Calculated properties

At the DFT (PBEsol) level, rhombohedral CuInLaTlCl₆ (space group R3, no. 146) (remark: doubtful: the cell and its end members may not have kept one structure) shows an energy relative to the composition-weighted average of TlLaIn₂Cl₆ and TlLaCu₂Cl₆ in their R3 forms of 42.18 meV/atom.